Calculated properties

[r2SCAN+D3(BJ)] HfZrSn2Se8 (space group P-3m1): calculated largest spacing between adjacent energy levels near the Fermi level = 0.669 eV, calculated energy gap between occupied and unoccupied states = 0.669 eV